{"formula": "Sr2Pt2Zn15", "sg": "R-3m", "xc": "r²SCAN", "electric field gradient Vzz at Sr [×10²¹ V/m²]": -1.74, "EFG asymmetry parameter η at the Sr site": 0.00, "unsigned quadrupole coupling constant (QCC) of Sr [MHz]": 12.9, "max. NQR freq. (Sr) [MHz]": 2.14}
{"formula": "C12H18N4O2", "sg": "C2/c, no. 15", "xc": "r²SCAN+rVV10", "electric field gradient Vzz at O [×10²¹ V/m²]": 15.7, "EFG asymmetry parameter η at the O site": 0.95, "unsigned quadrupole coupling constant (QCC) of O [MHz]": 9.73, "max. NQR freq. (O) [MHz]": 2.60}
{"formula": "ScMoB2", "sg": "Pmc21, no. 26", "xc": "r²SCAN", "electric field gradient Vzz at Sc [×10²¹ V/m²]": 0.89, "EFG asymmetry parameter η at the Sc site": 0.34, "unsigned quadrupole coupling constant (QCC) of Sc [MHz]": 4.76, "max. NQR freq. (Sc) [MHz]": 1.01, "electric field gradient Vzz at Mo [×10²¹ V/m²]": 7.52, "EFG asymmetry parameter η at the Mo site": 0.39}
{"formula": "SrCu2Al5", "sg": "Immm, no. 71", "xc": "r²SCAN", "electric field gradient Vzz at Sr [×10²¹ V/m²]": 4.68, "EFG asymmetry parameter η at the Sr site": 0.02, "unsigned quadrupole coupling constant (QCC) of Sr [MHz]": 34.5, "max. NQR freq. (Sr) [MHz]": 5.76, "electric field gradient Vzz at Cu [×10²¹ V/m²]": 0.51, "EFG asymmetry parameter η at the Cu site": 0.02}
{"formula": "CaInSn", "sg": "P63/mmc, no. 194", "xc": "r²SCAN", "electric field gradient Vzz at In [×10²¹ V/m²]": 5.75, "EFG asymmetry parameter η at the In site": 0.00, "unsigned quadrupole coupling constant (QCC) of In [MHz]": 107, "max. NQR freq. (In) [MHz]": 17.9, "electric field gradient Vzz at Sn [×10²¹ V/m²]": -5.68, "EFG asymmetry parameter η at the Sn site": 0.00}
{"formula": "ZrCuGe", "sg": "Pnma, no. 62", "xc": "r²SCAN", "electric field gradient Vzz at Zr [×10²¹ V/m²]": -4.32, "EFG asymmetry parameter η at the Zr site": 0.40, "unsigned quadrupole coupling constant (QCC) of Zr [MHz]": 18.4, "max. NQR freq. (Zr) [MHz]": 5.35, "electric field gradient Vzz at Cu [×10²¹ V/m²]": 1.42, "EFG asymmetry parameter η at the Cu site": 0.59}
{"formula": "TiTa3Mo4", "sg": "P4/mmm, no. 123", "xc": "r²SCAN", "electric field gradient Vzz at Ti [×10²¹ V/m²]": 0.19, "EFG asymmetry parameter η at the Ti site": 0.00, "unsigned quadrupole coupling constant (QCC) of Ti [MHz]": 1.11, "max. NQR freq. (Ti) [MHz]": 0.237, "electric field gradient Vzz at Mo [×10²¹ V/m²]": -1.25, "EFG asymmetry parameter η at the Mo site": 0.85}
{"formula": "CsNa2Bi", "sg": "P-3m1, no. 164", "xc": "r²SCAN+rVV10", "electric field gradient Vzz at Cs [×10²¹ V/m²]": -1.93, "EFG asymmetry parameter η at the Cs site": 0.00, "unsigned quadrupole coupling constant (QCC) of Cs [MHz]": 0.160, "max. NQR freq. (Cs) [MHz]": 0.034, "electric field gradient Vzz at Bi [×10²¹ V/m²]": 4.03, "EFG asymmetry parameter η at the Bi site": 0.00}